DFT results

the gas-phase dissociative ionization e⁻ + Y(vinyl)Cl2 → Y(vinyl)Cl⁺ + Cl + 2 e⁻ was studied in PBE0-D3(BJ)//ωB97X-D3(BJ) (remark: not checked against measurements), where its 0 K thermochemical limit for the reaction equals 11.23 eV.
the gas-phase dissociative ionization e⁻ + Zr(OMe) → Zr⁺ + OCH3 + 2 e⁻ was studied in PBE0-D3(BJ)//ωB97X-D3(BJ) (remark: not checked against measurements; an atom's spin-orbit lowering may be too small), where its 0 K thermochemical limit for the reaction equals 11.03 eV.
The reaction Si-O + H2O → Si-OH + H-O of one molecule with one Si-O bond in amorphous phosphosilicate with a 1:8 phosphorus-to-silicon atom ratio (represented by Si₃₂P₄O₇₄) (single reaction site picked for a low TS: breaking bond 1.62 Å, first shell of attacked Si 4 O, first shell of leaving O 2 Si, angle at leaving atom 132°) was studied in r2SCAN+rVV10 (remark: the glass is a bond-switching model), where its ΔE_ZPE (free gas + empty glass → pre-reactive complex) equals 0.12 eV, its ZPE correction to the barrier measured from the separated reactants (free gas and empty glass) equals -0.01 eV and its change in zero-point energy on reaction (from the free molecule and the empty glass) equals 0.11 eV.
Within optB88-vdW//rev-vdW-DF2, the surface reaction Ta(CH₃CH(CH₂)CH₃)Br₄(ads) + H(ads) → TaBr₄(ads) + CH₃CH(CH₃)CH₃(ads) on aluminum-terminated Al₃Ta(110) (remark: this method puts whole depositions too far uphill) is found to have a ΔrE for separately adsorbed species of -1.73 eV.
Within PBEsol, CrB-type CaSi (remark: not checked against measurements) is found to have a spin-summed Fermi surface area of 12.5 Å⁻², an average Fermi velocity of 4.49 ×10⁵ m/s and a density of states at the Fermi level of 0.463 states/(eV atom).
the reactant complex of the gas-phase protolysis TaF5 + (CH3)3CNH2 → Ta((CH3)3CNH)F4 + HF (singlet) was studied in ωB97X-D3(BJ), where its hydrogen–fluorine distance for the bond that the reaction forms equals 2.55 Å and its Mayer bond order of the H–F bond formed in the reaction equals 0.00.
Within r2SCAN+rVV10, a shorted thin-film capacitor of wurtzite-structured Al₀.₆₇Sc₀.₃₃N(0001) with Si-terminated NiSi₂(111) as top and bottom electrodes (8 cation planes thick, ordered alloy with zigzag chains of the rarer cation, fluorite-type NiSi2 strained to fit the film, abrupt single-domain model, polarized from bottom to top, with one N moved from the film's outermost layer into the electrode at the top interface, one per 83 Å², neutral cell, planes counted from the interface that the polarization points away from) (remark: not checked against measurements) is found to have an out-of-plane polar off-centering of cations relative to anions in cation plane 7 of 0.48 Å and an out-of-plane polar off-centering of cations relative to anions in cation plane 8 of 0.64 Å.
Within rev-vdW-DF2, the reaction Ir(CH2CHCH2)3* → Ir(CH2CHCH2)2(CH2CHCH)* + H* on Ir(211) (remark: this method puts whole depositions too far uphill) is found to have a ΔrE for separately adsorbed species of -0.81 eV.
The reaction SiH2Cl2 → SiH2Cl* + Cl* on OH-terminated amorphous Al₂O₃ (7.2 OH nm⁻²) (surface cell area 1.11 nm²) was studied in rev-vdW-DF2//r2SCAN+rVV10 (remark: r2SCAN+rVV10 missed its lab check on barriers; one patch of a glass that a learned potential made; other bonds change too; the slab has a lower form), where its apparent activation energy relative to the separated reactants equals -0.41 eV.
the oxidative addition reaction [Ir(cod)(acac)] + H₂ → [IrH₂(cod)(acac)] in the gas phase (acac: acetylacetonate, cod: 1,5-cyclooctadiene) was studied in transition-state theory with Eckart tunneling on PBE0-D3(BJ)//ωB97X-D3(BJ) (remark: the same calculation in ωB97M-V missed its lab check on rates; may be far slower at low pressure), where its log10 of the high-pressure-limit rate constant (cm³ molecule⁻¹ s⁻¹) at 100 °C equals -19.1, its log10 of the high-pressure-limit rate constant (cm³ molecule⁻¹ s⁻¹) at 200 °C equals -17.6, its log10 of the high-pressure-limit rate constant (cm³ molecule⁻¹ s⁻¹) at 300 °C equals -16.7 and its log10 of the high-pressure-limit rate constant (cm³ molecule⁻¹ s⁻¹) at 400 °C equals -16.0.
the reaction Si2H6* → 2 SiH3* on Sc/Si-terminated ScSi(010) (axes c < a < b) was studied in r2SCAN+rVV10//rev-vdW-DF2 (remark: the same calculation in rev-vdW-DF2 missed its lab check; the barrier may be too low, as DFT didn't follow the whole path; an earlier saddle may be higher; the saddle is mainly another motion than the bond's breaking), where its Ea from the adsorbed reactant equals 0.62 eV and its saddle-point energy with respect to the gaseous reactant equals -1.30 eV.
Within rev-vdW-DF2, Ge in place of one Si atom 2.5 Å below the Si-terminated tetragonal WSi2(112) surface is found to have a height h of Ge above the top atoms of the bare surface of -2.50 Å, a deviation of the germanium atom from the regular lattice position of 0.03 Å, a r(Ge–nearest Si) of 2.58 Å, a r(Ge–nearest W) of 2.63 Å, a Bader charge of the germanium atom of -0.15 e and a maximum relaxation distance of any host atom of 0.23 Å.
the reaction SiH* → H* + Si* on Si-terminated HfSi(210) (axes b < c < a) was studied in optB88-vdW//rev-vdW-DF2 (remark: not checked against measurements), where its ΔrE for separately adsorbed species equals -0.02 eV.
Fluorine in an interstitial position neighboring hydrogen in an interstitial position (Fᵢ–Hᵢ) in monoclinic HfO₂ (space group P2₁/c) (charge +1, spin 1/2, about C1 symmetry, nucleus: Hf with 7 O at 2.07 to 2.20 Å, 2.17 Å from the atom with the most spin) was studied in PBEsol on HSE06 geometries (remark: the isotropic part lacks core polarization), where its isotropic hyperfine coupling constant of ¹⁷⁷Hf equals -16.4 MHz and its axial hyperfine constant b of hafnium-177 with A∥ = a + 2b equals -0.62 MHz.
Within r2SCAN+rVV10, a free-standing (111) slab of monoclinic (P21/c) Hf₀.₅Zr₀.₅O₂ with 5 cation layers (alternating Hf and Zr planes, 5 H₂O adsorbed per 49 Å² cell on each surface) (remark: not checked against measurements; some molecules are loosely bound and turn easily; sensitive to the arrangement of H) is found to have an average bond length d_avg in cation layer 1 counted from the side where the vacuum level is higher of 2.138 Å, an average bond length d_avg in cation layer 2 counted from the side where the vacuum level is higher of 2.131 Å, an average bond length d_avg in cation layer 3 counted from the side where the vacuum level is higher of 2.133 Å, an average bond length d_avg in cation layer 4 counted from the side where the vacuum level is higher of 2.131 Å and an average bond length d_avg in cation layer 5 counted from the side where the vacuum level is higher of 2.139 Å.
the gas-phase electron-impact dissociative ionization e + SiH₃Cl → SiH₃⁺ + Cl + 2e was studied in B2GP-PLYP-D3(BJ)//ωB97X-D3(BJ) (remark: not checked against measurements), where its 0 K thermochemical limit for the reaction equals 12.59 eV.